Simulation summary

* Cd₂Hg₂SeTe₃ in Fmm2, no. 42: GW (G₀W₀@HSE06) theoretical bandgap 0.6 eV
* B₄PAsSb₂ in R3m, no. 160, +1% uniaxial strain parallel to [112̄0]: DFT-r2SCAN theoretical bandgap 0.6 eV
* WMoO₆ in Pma2, no. 28: HISS theoretical bandgap 3.2 eV
* Pb₄Se₂STe in Cmmm, no. 65: revM06 theoretical bandgap 2.2 eV
* HgCd₃SSe₃ in Pm, no. 6: HISS theoretical bandgap 1.6 eV
* Y3AsTe2 in P-3m1, -0.75% biaxial strain in the (0001) plane: HISS+SOC theoretical bandgap 0.0 eV
* B7AlN8 in P3m1: HLE17 theoretical bandgap 4.3 eV
* ZnCuTiMg in F4̄3m, no. 216, (110) in-plane biaxial strain of +1%: AM05 theoretical bandgap 0.0 eV